{"formula": "monoclinic CdSiAsP", "sg": "Cc, #9", "case": "arsenic on the silicon site (AsSi)", "xc": "HSE06", "(0/+) CTL above the VBM [eV]": 1.26, "(0/+) CTL below the CBM [eV]": 0.56, "(-/0) CTL above the VBM [eV]": 1.56, "(-/0) CTL below the CBM [eV]": 0.26}
{"formula": "beta-Ga2O3", "sg": "C2/m, #12", "case": "calcium–zinc defect pair (CaGa–ZnGa)", "xc": "r2SCAN", "(-/0) CTL above the VBM [eV]": 0.32, "(2-/-) CTL above the VBM [eV]": 0.86}
{"formula": "monoclinic BaHf2O5", "sg": "C2/m, #12", "case": "chlorine dopant on an oxygen site (ClO), Wyckoff 4i, at 0.3 0 0.62 in direct coordinates", "xc": "HSE06", "remark": "further charges may be stable", "(-/+) CTL above the VBM [eV]": 4.74, "(-/+) CTL below the CBM [eV]": 0.37}
{"formula": "krieselite (Al2GeO4F2)", "case": "vacant fluorine site (VF)", "xc": "DD-RSH-CAM", "remark": "further charges may be stable", "(0/+) CTL above the VBM [eV]": 7.35, "(0/+) CTL below the CBM [eV]": 1.78, "(-/0) CTL above the VBM [eV]": 7.59, "(-/0) CTL below the CBM [eV]": 1.54}